Calculated properties

According to r2SCAN, a cadmium atom occupying a carbon lattice site in Si2CN4 [Aea2] has a Bader charge of the Cd atom (defect charge +3) of 1.23 e, a Bader charge of the Cd atom (defect charge +2) of 0.63 e, a Bader charge of the Cd atom (defect charge 0) of 0.41 e and a Bader charge of the Cd atom (defect charge -2) of 0.98 e. According to r²SCAN+rVV10, a cadmium atom occupying a hafnium lattice site in 1T-HfS2 (remark: this charge state isn't settled) has a Bader charge of the Cd atom (defect charge 0) of 0.91 e and a Bader charge of the Cd atom (defect charge -2) of 0.99 e.